Simulation summary

GGA-PBEsol gives a neutral Zr vacancy in a sheet of HfZrTiSe6 (36-atom cell) a WF of 5.9 eV. GGA-PBEsol predicts that a film, in (100) orientation, of Ta3B2 (t ≈ 9 Å, outermost Ta atoms replaced with V) has a WF of 4.3 eV. GGA-PBE gives the (100) surface of MoGeSi [I4mm, No. 107] (11.5 Å slab) a WF of 4.7 eV. DFT-LDA predicts that the (001) surface of ZrPtSi [Pnma, No. 62] (7.5 Å slab) has a WF of 3.8 eV. GGA-PBE predicts that a neutral Zr vacancy in a sheet of ZrS2 (36-atom cell) (remark: doubtful) has a WF of 6.6 eV. DFT-LDA predicts that the (11-20) surface of CoAl3 [R-3m, No. 166] (8.4 Å slab) (remark: doubtful) has a WF of 4.0 eV. DFT-LDA predicts that the (110) surface of B2 PdCu [Pm-3m] (8.5 Å film) has a WF of 5.4 eV. DFT-LDA predicts that a 2D slab of TiTaS2Te2 [C2/m, No. 12] (1-layer-thick film) has a WF of 4.9 eV.